Simulation summary

amorphous indium gallium zinc oxide with an atomic ratio of In:Ga:Zn = 3:2:1, In atom (bonded to 6 O; 2.95 Å from the defect) at interstitial H (charge +1; as a hydroxyl; nearest metals Ga at 2.4 Å, In at 2.5 Å, In at 2.8 Å, In at 2.9 Å and In at 3.0 Å) / HSE06 on r²SCAN geometries (remark: such values missed their lab check, which had only other elements; a learned potential made the glass) / C_Q (e²qQ/h) of ¹¹⁵In -325 MHz
the reaction AlI3* → AlI2* + I* on Al-terminated θ-CuAl2(001) precovered with 2.2 acac per nm², 1.83 nm² cell, acac: acetylacetonate / harmonic transition-state theory on r²SCAN+rVV10//rev-vdW-DF2 (remark: the same calculation in rev-vdW-DF2 missed its lab check on clean surfaces' barriers; the layer has a lower arrangement that the search missed; the surface itself rearranges; the layer rearranges into a higher form than its reference, and a lower one may exist; may be too fast, as any rise to the separated fragments isn't counted) / log10 of the reactive sticking coefficient at 300 °C, neglecting site blocking by the layer 0.0
monoclinic HfO2 [P21/c], La on Hf's site next to La on Hf's site, charge -1, spin 1/2, about C1 symmetry, nucleus: La with 7 O at 2.20 to 2.54 Å, part of the defect, 2.54 Å from the atom with the most spin / HSE (remark: this charge is never the stable one; the isotropic part lacks core polarization) / principal ¹³⁹La hyperfine coupling of smallest magnitude 8.67 MHz / intermediate-magnitude principal value of the HFC tensor A(¹³⁹La) 9.25 MHz / largest-magnitude principal value of the HFC tensor A(¹³⁹La) 52.3 MHz
ordered In0.75Al0.25As [P-43m, No. 215], vanadium atom occupying an In lattice site, alloy with an ordered atomic arrangement / HSE (remark: this method missed its lab check) / only stable charge state 0.00 e